HSE06 run on In4BiP3 (space group P-43m) (remark: doubtful: it includes the strain energy of another functional's geometry) finished: ΔE_mix vs. F4̄3m InP and F4̄3m InBi = 74.95 meV atom⁻¹